rev-vdW-DF2 gives the dissociation of adsorbed SiH3CH3 into adsorbed CH3 and SiH3 on Si-terminated TaSi2(10-12) with 15.7 preadsorbed F atoms per nm² (surface cell area 1.53 nm²) (remark: this method missed its lab check on clean surfaces' barriers; the surface itself rearranges; the layer rearranges into a lower form than its reference; the layer has a lower arrangement that the search missed; the barrier may be too high, as the path starts above the reactants' lowest state; counts from the reactant's rearranged layer; the top may be too high, as its layer is in a higher form than the reactant's; the search may have missed a lower arrangement of the layer; may include a further rebuilding of the surface) an activation barrier from the adsorbed reactant of 1.63 eV.

DFT-LDA gives Y-doped wurtzite AlN with Y on 33.3% of cation sites (Al32Y16N48 SQS (one configuration), (0001) film strained biaxially by -2%, homogeneous +P to -P or reverse switching through the layered hexagonal structure) a spontaneous polarization (half the charge switched along c) of 118.3 μC/cm².

RPBE at r2SCAN's lattice predicts that the Sc_Ga–N_i pair in gallium nitride (charge -1, C1 symmetry, local vibrational mode: the highest of 5, an asymmetric N-N-Ga stretch) (remark: the structure may be metastable in r2SCAN) has a harmonic wavenumber of 1086 cm-1.

HSE06 on r2SCAN geometries predicts that an O atom (of a hydroxyl; neighbours Zn at 2.10 Å (which has 4 O), In at 2.17 Å (5 O), In at 2.65 Å (6 O); H at 0.974 Å; 0.97 Å from the defect) at interstitial H (charge +1; as a hydroxyl; nearest metals Ga at 2.4 Å, Zn at 2.5 Å, In at 2.6 Å, In at 3.1 Å and Zn at 3.1 Å) in a-InGaZnO4 cooled at a rate of 3 × 10¹² K/s (remark: such values missed their lab check; a learned potential made the glass) has a quadrupole coupling C_Q of ¹⁷O of -5.60 MHz and a field-gradient asymmetry η of 0.41.

B2GP-PLYP-D3(BJ)//ωB97X-D3(BJ) gives the gas-phase dissociative ionization e⁻ + Al(NMe2) → Al + NMe2⁺ (rearranged) + 2 e⁻ (remark: not checked against measurements) a thermochemical threshold energy at 0 K of 9.51 eV.

DLPNO-CCSD(T)/CBS//B3LYP-D4 plus ωB97M-V/SMD solvation gives aqueous In-P scission with OH⁻ as the etching species (In(OH)2(H2O)-PH2 cluster for InP) (with 2 extra water molecules treated explicitly, 1 mol L⁻¹ etchant, via hydrolysis) (remark: this method missed its lab check; the change with temperature is unreliable; the metal has fewer neighbors than in many solids, so may react far more easily than its film; the metal may hold too few waters; ωB97M-V's barriers on metals are below measured ones) a log10 of the Eyring rate per bond in s⁻¹ (80 °C, 1 mol/L of etchant) of -3.1.

HISS gives C on O's site in monoclinic ZrO2 (space group P21/c) (on the O site with 4 Zr neighbours at a mean 2.21 Å, net spin 1 μB at charge -1 and 0 μB at charge -2) (remark: one charge is never the lowest (negative U); such values missed their lab check) a relaxation energy (charge -1, from the geometry of charge -2) of 1.00 eV, a Huang Rhys factor (charge -1, from the geometry of charge -2) of 21, an effective phonon energy (charge -1, along the -1/-2 configuration coordinate) of 40 meV, a relaxation energy (charge -2, from the geometry of charge -1) of 1.01 eV, a Huang Rhys factor (charge -2, from the geometry of charge -1) of 21 and an effective phonon energy (charge -2, along the -1/-2 configuration coordinate) of 42 meV.

r2SCAN+rVV10 predicts that the Ru(0001)/w-Al0.67Sc0.33N(0001)/Ru(0001) junction in short circuit (8 cation planes thick, ordered alloy with zigzag chains of the rarer cation, hcp Ru strained to fit the film, abrupt single-domain model, with 1/3 N removed for each outermost cation at its top interface, polarized toward the top interface) (remark: not checked against measurements) has an out-of-plane zero-field polarization of the structure in the film's middle (counted from the layered hexagonal structure) of 103.7 μC/cm², an electric displacement field in the film's middle of 102.2 μC/cm², an out-of-plane strain in the film's middle (relative to the bulk at the same in-plane lattice) of -0.1 % and a mean out-of-plane polar cation-anion offset in the bulk of 0.50 Å.